DFT results

* GaN/SiO2 heterostructure formed on the polar surfaces of GaN, Ga dangling bond (backed by three N) with added Cl (charge +2; 0.1 Å into the amorphous SiO2 from the interface at the Ga face (0001) of GaN; nearest its centre are Cl at 1.3 Å, Ga at 1.3 Å and N at 2.1 Å) in a stack: PBEsol on HSE06 geometries (remark: atoms' shifts narrowly missed their lab check; one small model of the interface; the passivant doesn't stay bonded at the defect; the defect has rebonded away from its first site) defect-induced Ga 2p BE shift without final-state effects (one atom 3.8 Å from the defect center, higher signed value of the 2 site types there) 0.99 eV, defect-induced initial-state Ga 2p binding-energy shift for one atom 3.9 Å from the defect center (lower-valued of 2 site types at that distance) 0.81 eV, defect-induced Ga 2p BE shift without final-state effects (one atom 3.9 Å from the defect center, higher signed value of the 2 site types there) 1.01 eV, change in initial-state N 1s binding energy caused by the defect at one atom 4.1 Å from its centre 0.96 eV, change in initial-state O 1s binding energy caused by the defect at one atom 4.2 Å from its centre 0.64 eV, change in initial-state Ga 2p binding energy caused by the defect at one atom 4.3 Å from its centre 0.92 eV